Calculated properties

With HSE06, we obtain for the oxygen vacancy adjacent to sulfur substituting for oxygen in beta-Ga$_{2}$O$_{3}$ in C2/m (most stable configuration on the diffusion path) (remark: not checked against measurements) a lowest eigenvalue of the elastic dipole tensor in charge state +2, with the Fermi level at the VBM (positive for lattice expansion) of 11.4 eV, a median eigenvalue of P$_{ij}$ for q = +2 and E$_{F}$ = E$_{v}$ (positive = lattice expansion) of 18.9 eV and a largest principal value of the elastic dipole tensor in charge state +2 with the Fermi level at the VBM (positive for lattice expansion) of 25.6 eV.
Calculations on a free-standing (001) film of 4 cation layers cut from polar orthorhombic (Pca21) Hf0.5Zr0.5O2 (polar axis c, Hf and Zr in alternate planes, with 1 × (OH⁻ added on the positive face and H⁺ added on the negative face) per 26 Å² cell) with r²SCAN+rVV10 (remark: not checked against measurements; sensitive to the arrangement of H; the k-mesh can miss a band edge) yield an ionization energy at the positive polar face of 6.40 eV, a VBM depth below the vacuum level of the negative polar face of 6.34 eV, an electron affinity of the positive polar surface of 2.67 eV, a P− surface electron affinity of 2.62 eV and a computed bandgap (counting any surface states) of 3.7 eV.